{"formula": "Rb2CuAuS2", "sg": "C2/m, #12", "xc": "r2SCAN+rVV10", "elastic constant (C11) [GPa]": 49.5, "elastic constant (C12) [GPa]": 14.0, "elastic constant (C13) [GPa]": 18.8, "elastic constant (C22) [GPa]": 20.8, "elastic constant (C23) [GPa]": 8.2, "elastic constant (C33) [GPa]": 58.5}
{"formula": "RbMnSe2", "sg": "I-4m2, #119", "xc": "r2SCAN+rVV10", "volume [Å³/atom]": 27.7}
{"formula": "Cu2FeAl", "sg": "P4/mmm, #123", "xc": "r2SCAN meta-GGA", "interband ε2 (0.5 eV)": 45, "interband ε2 (0.75 eV)": 46, "interband ε2 (1 eV)": 37, "interband ε2 (1.25 eV)": 26, "interband ε2 (1.5 eV)": 36, "interband ε2 (2 eV)": 27}
{"formula": "Y2GeSi2", "sg": "Immm, #71", "xc": "r2SCAN meta-GGA", "mean Bader basin volume (Y) [Å³]": 15.9, "mean Bader basin volume (Ge) [Å³]": 23.6, "mean Bader basin volume (Si) [Å³]": 24.1}
{"formula": "Rb3KAu2Bi2", "sg": "Pm", "xc": "r2SCAN+rVV10 shifted to the HSE06 gap", "calculated onset above band gap [eV]": 0.38, "onset of direct absorption at 10 per μm [eV]": 2.13, "direct absorption at 589 nm [per μm]": 7.6, "efficiency of an ideal solar cell 0.5 μm thick by direct absorption [%]": 22.5}
{"formula": "Lu3TaO7", "sg": "C2221, #20", "xc": "r2SCAN meta-GGA", "bulk modulus [GPa]": 160}
{"formula": "B2 potassium chloride", "xc": "r2SCAN+rVV10", "shear modulus [GPa]": 14.7, "Young's modulus [GPa]": 36.9, "Poisson ratio": 0.26, "density [g/cm³]": 2.38, "hydrostatic bulk modulus [GPa]": 25.3, "universal anisotropy index": 0.95, "measured": "bulk modulus 28.7 GPa (B2, high-pressure phase, extrapolated to zero pressure, static compression); KCl (Fm-3m): Young's modulus 24 GPa (single crystal, 298 K, forged), Poisson's ratio 0.28; KCl (NaCl structure, Fm-3m): shear modulus 9.51 GPa (polycrystal, 298 K, Voigt-Reuss-Hill average of single-crystal constants, from single-crystal elastic constants); KCl (sylvine, Fm-3m): density 1.98 g/cm³"}
{"formula": "BiMn4Se8", "sg": "R-3m, #166", "xc": "r2SCAN+rVV10", "calculated band gap [eV]": 0.00}
{"formula": "Ra2NpAmO6", "sg": "P-1, #2", "xc": "r2SCAN+U", "formation energy [eV/atom]": -3.24}
{"formula": "Tl2MgF8", "sg": "C2/m, #12", "xc": "r2SCAN meta-GGA", "mean Bader charge (Tl) [e]": 2.00, "mean Bader charge (Mg) [e]": 1.80, "mean Bader charge (F) [e]": -0.73}
{"formula": "TaNiIr", "sg": "P63/mmc", "xc": "r2SCAN meta-GGA", "bulk modulus [GPa]": 290}
{"formula": "Li2SrPuO6", "sg": "R-3", "xc": "HSE06 hybrid DFT", "calculated least direct gap [eV]": 2.49, "calculated band gap with spin-orbit coupling [eV]": 2.07, "calculated least direct gap with spin-orbit coupling [eV]": 2.11}
{"formula": "LiEuUF8", "sg": "I-4, #82", "xc": "r2SCAN+U", "sizes of spin moments (with spin-orbit coupling, Eu) [μB]": 6.07, "sizes of spin moments (with spin-orbit coupling, U) [μB]": 1.38, "net spin moment (with spin-orbit coupling) [μB per formula unit]": 7.85}
{"formula": "PHSF2", "sg": "P21/c, #14", "xc": "r2SCAN+rVV10 shifted to the HSE06 gap", "refractive index at 589 nm (at 41° from c)": 1.63, "refractive index at 589 nm (along b)": 1.73, "refractive index at 589 nm (at 32° from a)": 1.86}
{"formula": "BaBe2H6", "sg": "C2/c", "xc": "r2SCAN + spin-orbit coupling", "valence spin splitting [meV]": 0.00, "valence spin splitting coefficient α [eV Å]": 0.00, "conduction spin splitting [meV]": 0.00, "conduction spin splitting coefficient α [eV Å]": 0.00}
{"formula": "SrMgIn2Al", "sg": "I-4m2, #119", "xc": "r2SCAN meta-GGA", "plasma frequency [eV]": 4.28, "rms Fermi velocity [×10⁵ m/s]": 9.14, "resistivity times mean free path [×10⁻¹⁶ Ω m²]": 25.2, "lowest plasma frequency [eV]": 2.76, "highest plasma frequency [eV]": 4.86, "resistivity times mean free path along best axis [×10⁻¹⁶ Ω m²]": 19.7}
{"formula": "Ti2RuPt", "sg": "Cmcm", "case": "99Ru Mössbauer spectrum", "xc": "r2SCAN meta-GGA", "isomer shift against Ru metal (Ru) [mm/s]": -0.06, "quadrupole coupling (Ru) [mm/s]": 0.10, "field gradient Vzz (Ru) [×10²¹ V/m²]": 1.30, "field gradient's asymmetry (Ru)": 0.41}
{"formula": "TiPd12Au3", "sg": "P4/mmm, #123", "xc": "r2SCAN meta-GGA", "nearest neighbours (Pd–Pd) [Å]": 2.71, "nearest neighbours (Ti–Pd) [Å]": 2.71, "nearest neighbours (Pd–Au) [Å]": 2.79}
{"formula": "CsKSnI4", "sg": "I4mm, #107", "xc": "r2SCAN+rVV10", "formation energy [eV/atom]": -1.17}
{"formula": "PtAg4Au", "sg": "C2/m", "xc": "r2SCAN meta-GGA", "plasma frequency [eV]": 6.64, "rms Fermi velocity [×10⁵ m/s]": 10.5, "resistivity times mean free path [×10⁻¹⁶ Ω m²]": 12.2, "lowest plasma frequency [eV]": 6.03, "highest plasma frequency [eV]": 7.34, "resistivity times mean free path along best axis [×10⁻¹⁶ Ω m²]": 10.1}
{"formula": "LuCoGa5", "sg": "P4/mmm, #123", "xc": "r2SCAN meta-GGA", "permittivity at 633 nm (ε1)": 7.3, "permittivity at 633 nm (ε2)": 22}
{"formula": "Sr3La2Ge4", "sg": "P21/c", "xc": "r2SCAN meta-GGA", "formation energy [eV/atom]": -0.86}
{"formula": "Cu(OH)Cl", "sg": "P21/c", "xc": "r2SCAN+rVV10", "elastic constant (C46) [GPa]": -11.3}
{"formula": "Sc2MgIn9", "sg": "P4/mmm", "xc": "r2SCAN meta-GGA", "absorption of a small sphere in water (400 to 700 nm) [μm²/μm³]": 11, "absorption of a small sphere in water (700 to 1350 nm) [μm²/μm³]": 2.4}
{"formula": "CaPbSn2Cl8", "sg": "P-1, #2", "xc": "r2SCAN+rVV10", "hole mass (at 13° from [1−10]) [m_e]": 1.1, "hole mass (at 11° from the normal to the ab plane) [m_e]": 1.4, "hole mass (at 15° from [110]) [m_e]": 4.7}
{"formula": "C8H7EuO9S", "sg": "P-1", "xc": "r2SCAN+rVV10", "magnetic moment [μB/atom]": 0.23}
{"formula": "Mn2Br3F", "sg": "C2/m, #12", "xc": "r2SCAN+U+rVV10", "hole density of states mass [m_e]": 5.0, "effective density of valence states at 300 K [per cm³]": 2.8e+20, "distance to the next valence band of its spin [eV]": 0.21}
{"formula": "Fe2Ni3Ir5", "sg": "C2/m, #12", "case": "Mössbauer signal from 193Ir nuclei", "xc": "r2SCAN meta-GGA", "mean isomer shift against Ir metal [mm/s]": 0.67}
{"formula": "Rb3AcBi2S6", "sg": "C2/m, #12", "xc": "r2SCAN+rVV10", "mean Bader basin volume (Rb) [Å³]": 28.1, "mean Bader basin volume (Bi) [Å³]": 22.7, "mean Bader basin volume (Ac) [Å³]": 25.0, "mean Bader basin volume (S) [Å³]": 33.6}
{"formula": "Ag2MnAlTe4", "sg": "I-4, #82", "xc": "r2SCAN+rVV10", "elastic constant (C16) [GPa]": 0.0}
{"formula": "W3O8", "sg": "Cmmm, #65", "xc": "r2SCAN+U", "unscreened plasma energy of free electrons [eV]": 3.08, "least unscreened plasma energy over polarisations [eV]": 1.11, "lowest plasmon [eV]": 1.94, "interband onset [eV]": 3.20, "width of clear window above plasmon [eV]": 1.25, "sunlight absorbed by an opaque piece [%]": 69}
{"formula": "Ca2HgO2Cl2", "sg": "C2/m", "xc": "r2SCAN meta-GGA", "bulk over shear modulus": 2.48, "longitudinal sound speed [km/s]": 4.14, "transverse sound speed [km/s]": 2.12, "mean sound speed [km/s]": 2.38, "Debye temperature [K]": 257, "minimum lattice thermal conductivity [W/(m K)]": 0.62}